* gas-phase reaction WOCl4(PMe3) → WOCl4 + PMe3: ωB97M(2)//PBE0-D3(BJ) (remark: this method missed its lab check) BDE at 298 K 108.8 kJ/mol
* 4H-SiC (P63mc), As on Si's site next to O on C's site, 4H polytype, charge +2, spin 1/2, on the hexagonal site of C and the quasi-cubic site of Si, about Cs symmetry, nucleus: O with 3 Si at 1.84 to 1.85 Å, part of the defect, 2.56 Å from the atom with the most spin: r2SCAN on HSE06 geometries oxygen-17 quadrupole coupling constant (QCC) 5.97 MHz, spin-up minus spin-down electron count in the atom's Voronoi cell 0.111 electrons
* monoclinic HfO2 (P21/c), F on O's site next to a vacancy of O, on the O site with 3 Hf neighbours at a mean 2.08 Å and the O site with 3 Hf neighbours at a mean 2.08 Å, net spin 1 μB at charge +2 and 0 μB at charge +1, in a metastable form at charge +1: HSE06 hybrid DFT (remark: the pair isn't bound at some charges; such values missed their lab check) luminescence band width at 0 K for capture of an electron by the defect with charge +2 0.46 eV
* gaseous SeO2Br2⁺, doublet, cation of: dibromodioxoselenium: ωB97X-D3(BJ) (remark: the ion is at best metastable) shortest distance from the central selenium atom to a ligand oxygen atom 1.569 Å, maximum Se–O distance (central atom to ligand) 1.715 Å, shortest distance from the central selenium atom to a ligand bromine atom 2.229 Å, maximum Se–Br distance (central atom to ligand) 2.243 Å, Br–Se–Br angle 109 °, min ∠Br-Se-O 89 °
* β-ZrF4(100) with one additional formula unit of ZrF4, reaction Zr* + 4 F* + 2 HCl(g) → ZrF2Cl2(g) + 2 HF(g) at the added Zr atom (originally bonded to 6 F), 1.54 nm² slab cell: HSE06-D3(BJ)//r2SCAN+rVV10 (remark: r2SCAN+rVV10 missed its lab check on which materials etch) ΔE_rxn per atom removed (overall reaction) 1.93 eV
* amorphous InGaZnO4 with a low mass density of 4.75 g cm⁻³, In atom (bonded to 5 O; 3.96 Å from the defect) at an O vacancy (charge 0; the missing O was bonded to 2 In and 1 Ga; nearest metals Ga at 1.6 Å, In at 1.8 Å, In at 2.4 Å, Ga at 3.4 Å and In at 3.6 Å): r2SCAN meta-GGA (remark: not checked against measurements; a learned potential made the glass; with the core hole its sign may differ) initial-state indium 1s core-electron binding energy minus its mean value in the film without defects 0.01 eV, initial-state indium 1s core-electron binding energy minus that of the same atom without the defect -0.03 eV
* Mo(110), with half a layer of O in threefold hollows (2×1), removal of one surface atom as Mo(g), 1.12 nm² slab cell: rev-vdW-DF2//r2SCAN+rVV10 (remark: not checked against measurements; an upper bound) lowest removal energy found among the sites, with any ligands supplied by the surface 8.26 eV
* 5-layer stack of WS2 in AbA CaC BcB CbC BaB stacking, stacking listed bottom to top, anions in uppercase: DFT-LDA (remark: not checked against measurements) absolute VBM position (referenced to the vacuum above) -5.314 eV, E_CBM − E_vac (top side) -4.386 eV